crystal	symmetry	functional	B0 [GPa]
Al4 N1 P3	#215	DFT (LDA)	106